Simulation summary

crystal; symmetry; system; functional; remark; surface energy γ [J/m2]
BeP2; C2/c; (111) surface; r²SCAN+rVV10; -; 1.10
AgFe3(221) slab; Pm-3m; -; r2SCAN; -; 1.80
Tb2RhAl3; R-3m; (21-31) surface; r2SCAN; -; 1.47
orthorhombic perovskite VCaO3(120) slab; -; -; r2SCAN; -; 0.95
MgSn2As2; Cmc21; (011) surface; r²SCAN+rVV10; may be polar; 0.57
LiP(001) slab; P2_1/c; -; r2SCAN; -; 0.36
MgSc2O(20-23) slab; P6_3/mmc; -; r2SCAN; -; 1.20
SrNi2P4; Fddd; (015) surface, no spin; r2SCAN; -; 0.90